Computed values

## hydroxylated α-Al2O3(0001), with 15.3 bridging OH per nm², then modified (OH replaced by Cl: 0.7 per nm²), recoil ejection of Cl from the surface, momentum imparted along the outward normal to the topmost atom, Cl, held to the surface by 1 Cl-Al bond, 1.37 nm² surface cell at 0 K
r2SCAN molecular dynamics results
remark: not checked against measurements
outward kinetic energy of escaped chlorine (estimated, 6.708 eV recoil): 0.46 eV
outward kinetic energy of escaped chlorine (estimated, 7.72 eV recoil): 1.48 eV